Formula & Method & Remark & Reaction energy (each species adsorbed separately) [eV] \\
\hline
H-transfer step from adsorbed COOH to the Ir(111) surface, COOH* → CO2* + H* & RPBE//rev-vdW-DF2 & not checked against measurements & -0.15 \\